Simulation summary

Calculations on Al1 Cr1 Ga2 O6 [R3] with r2SCAN+U yield a separation of the two highest valence bands in the VBM spin channel of 0.06 eV. With r2SCAN+rVV10, we obtain for Cs2 Li2 Pu1 Te4 [C2/m] a separation of the two highest valence bands in the VBM spin channel of 0.04 eV. With r2SCAN+rVV10, we obtain for As4 Ce1 Np1 Sr2 [P2/m] a separation of the two highest valence bands in the VBM spin channel of 0.15 eV. With r2SCAN+U, we obtain for Al1 Cu1 Fe1 O4 [C222₁] a separation of the two highest valence bands in the VBM spin channel of 0.06 eV. With DFT (r2SCAN), we obtain for Ca1 Cs1 Cu1 F6 [Imma] a separation of the two highest valence bands in the VBM spin channel of 0.38 eV. Calculations on Mo2 Na1 O13 P3 [P1̄] with r2SCAN+U yield a separation of the two highest valence bands in the VBM spin channel of 0.10 eV. With r2SCAN+U, we obtain for As1 Ca1 Fe1 O5 [P2₁2₁2₁] a separation of the two highest valence bands in the VBM spin channel of 0.00 eV. Calculations on Cs3Y2NpS6 [C2/m] with r2SCAN+rVV10 yield a separation of the two highest valence bands in the VBM spin channel of 0.00 eV. With r2SCAN+U, we obtain for Zn2Mn9O13 [P-1] a separation of the two highest valence bands in the VBM spin channel of 0.62 eV. Calculations on Cs3 Er2 Np1 S6 [C2/m] with r2SCAN+rVV10 yield a separation of the two highest valence bands in the VBM spin channel of 0.00 eV. With r2SCAN+rVV10, we obtain for Br3 I1 Tc1 [Cc] a separation of the two highest valence bands in the VBM spin channel of 0.01 eV. With r2SCAN+U+rVV10, we obtain for Br2 Cl1 Mn1 Tl1 [P4/mmm] a separation of the two highest valence bands in the VBM spin channel of 0.01 eV. With DFT (r2SCAN), we obtain for Cu1 O5 Sr1 Te1 [C2/c] a separation of the two highest valence bands in the VBM spin channel of 0.01 eV. With DFT (r2SCAN), we obtain for NaZnF4 [P21/c] a separation of the two highest valence bands in the VBM spin channel of 0.00 eV and an energy offset to the valence-band maximum of the other spin channel of 0.03 eV. With r2SCAN+rVV10, we obtain for C₂₂H₂₂CuN₈O₄ [P1̄] a separation of the two highest valence bands in the VBM spin channel of 0.33 eV and an energy offset to the valence-band maximum of the other spin channel of 0.23 eV. Calculations on Ag1 F1 H1 O1 [P2₁2₁2₁] with DFT (r2SCAN) yield a separation of the two highest valence bands in the VBM spin channel of 0.45 eV.